DFT results

With PBEsol ΔSCF on r2SCAN+rVV10 geometries, we obtain for a surface O atom (bonded to Si, and to P of the adsorbate; 0.1 Å above the adsorbate-free surface's top heavy atom) beside the adsorbed product of the step O-H* + PO(OMe)3 → O-PO(OMe)2* + MeOH on silanol-terminated SiO₂ (α-cristobalite, (101) face) with 4.9 single ≡Si–OH sites per nm² (adsorbed at an areal density of 0.61/nm²) (remark: its lab check passed, but had no case like this; the product may have lower forms) an O 1s binding energy (referenced to the vacuum level of the adsorbate-free surface, calibrated to one measured line) of 538.91 eV and an EB(O 1s) − EB(substrate O 1s) of 0.97 eV.